Calculated properties

Compound, Space group, Case, Theory, Remark, Result
monoclinic hafnium oxide, -, "carbon replacing oxygen paired with a vacant oxygen site (C(O)–Va(O)), charge -1, spin 1/2, on the O site with 4 Hf at a mean 2.20 Å and the O site with 3 Hf at a mean 2.08 Å, about C1 symmetry, nucleus: Hf with 6 O at 2.03 to 2.24 Å, with the most spin", PBEsol on HSE06 geometries, -, integrated spin magnetization in the atom's Voronoi volume 0.297 electrons
alpha-quartz silica, -, "carbon replacing silicon paired with hydrogen in an interstitial position (C(Si)–H(i)), charge 0, spin 1/2, about C1 symmetry, nucleus: Si with 4 O at 1.61 to 1.65 Å, 2.66 Å from the atom with the most spin", PBEsol on HSE06 geometries, this charge is never the stable one, integrated spin magnetization in the atom's Voronoi volume 0.005 electrons
silicon, -, "indium at a substitutional site paired with indium at a substitutional site (In(Si)–In(Si)), charge -1, spin 1/2, about D3d symmetry, nucleus: Si with 4 Si at 2.34 to 2.36 Å, 7.55 Å from the atom with the most spin, mean of 6 alike", HSE, -, integrated spin magnetization in the atom's Voronoi volume 0.007 electrons; p-orbital spin population in the atom's PAW sphere 0.003 electrons
4H-SiC, P63mc, "P on Si's site next to interstitial O, 4H polytype, charge 0, spin 1/2, on the hexagonal site of Si, about Cs symmetry, nucleus: C with 1 P at 1.81 Å and 3 Si at 1.90 Å, 1.81 Å from the atom with the most spin, mean of 2 alike", r2SCAN on HSE06 geometries, this charge is never the stable one, integrated spin magnetization in the atom's Voronoi volume 0.054 electrons
β-silicon nitride, -, "carbon replacing silicon paired with carbon replacing silicon (C(Si)–C(Si)), charge -1, spin 1/2, about C1 symmetry, nucleus: Si with 4 N at 1.72 to 1.76 Å, 2.77 Å from the atom with the most spin", HSE, this charge is never the stable one, integrated spin magnetization in the atom's Voronoi volume 0.018 electrons; PAW-sphere s spin population of the atom 0.006 electrons; p-orbital spin population in the atom's PAW sphere 0.008 electrons; integrated d spin density inside the atomic PAW sphere 0.003 electrons